{"compound": "tetragonal zirconium vanadium silicide ZrVSi", "space_group": "P4/nmm", "method": "PBEsol", "E_form [eV per atom]": -0.81}
{"compound": "orthorhombic rhodium tin arsenide Rh2SnAs", "space_group": "Pmn2_1", "method": "r2SCAN", "bulk modulus B [GPa]": 159}
{"compound": "rhombohedral BiSbTeSe2", "space_group": "R3m", "method": "r2SCAN+rVV10", "computed band-gap energy [eV]": 0.58, "expt.": "BiSbTeSe2 (phase not stated): band gap 0.3 eV (single crystal, approximate, bulk gap of topological insulator)"}
{"compound": "β-AlF3", "system": "Cu_i defect", "method": "r2SCAN, against HSE06's band edges", "EC − ED [eV]": 3.34, "acceptor CTL w.r.t. VBM [eV]": 9.17, "trap depth of the deepest defect level, relative to the nearest band edge [eV]": 3.34}
{"compound": "B2 RhAl", "space_group": "Pm-3m", "system": "(211) facet", "method": "r2SCAN", "specific surface energy [J/m^2]": 2.29}
{"compound": "scheelite-type YVO4", "method": "an optimally tuned hybrid (PBE-based, with a spin-orbit correction)", "excess of the minimum direct energy gap over Eg as predicted by the optimally tuned hybrid [eV]": 0.00}
{"compound": "Ti8Pd24C", "space_group": "I4/mmm", "system": "no spin", "method": "r2SCAN", "E_form [eV per atom]": -0.57}
{"compound": "orthorhombic InSbSe", "space_group": "Pnma", "method": "r2SCAN+rVV10", "D_calc [g cm⁻³]": 5.92, "E_hull (compound itself excluded from the hull) [meV/atom]": -20, "cohesive energy of the solid [eV per atom]": 3.17}